Computed values

- TaScSr2O6 in #123: GGA-PBEsol enthalpy of formation -3.24 eV atom⁻¹
- AlInCu2O4 in #166: GGA-PBEsol enthalpy of formation -1.55 eV atom⁻¹
- TiCa3CAs2 in #187: GGA-PBE (remark: not the ground state) enthalpy of formation -0.41 eV atom⁻¹
- MgSnO2, sheet: GGA-PBEsol enthalpy of formation -1.76 eV atom⁻¹
- HfNb2O6 in I4/mmm: DFT-LDA enthalpy of formation -3.22 eV atom⁻¹
- Pt6MoNb in #187: WC (remark: doubtful: it includes the strain energy of another functional's geometry) enthalpy of formation -0.46 eV atom⁻¹
- D022 Ni3Ta: GGA-PBE enthalpy of formation -0.37 eV atom⁻¹
- Na2Rb2PBr in #99: DFT-LDA enthalpy of formation -0.95 eV atom⁻¹
- Sc2BC2 in #139: WC enthalpy of formation -0.65 eV atom⁻¹
- PbRb2GeO4 in #5: SevenNet-0+D3(BJ) (machine-learned potential) enthalpy of formation -1.57 eV atom⁻¹
- Ni2Co3Pd5 in #65: MACE-MPA-0 (machine-learned potential) enthalpy of formation 0.05 eV atom⁻¹
- yttrium niobate (YNbO4) in #4: GGA-PBE enthalpy of formation -3.11 eV atom⁻¹
- AlSc4In2N7 in #44: revPBE (remark: doubtful: it includes the strain energy of another functional's geometry) enthalpy of formation -0.95 eV atom⁻¹
- VTi7 in #187: BLYP (remark: doubtful: it includes the strain energy of another functional's geometry) enthalpy of formation 0.09 eV atom⁻¹
- Zn4Mg3O7 in #160, 14% unlike-species pairs, R3m ordering: PBE+D3 enthalpy of formation -1.92 eV atom⁻¹
- Sn4Ni in #68: DFT-LDA (remark: doubtful: it includes the strain energy of another functional's geometry) enthalpy of formation -0.15 eV atom⁻¹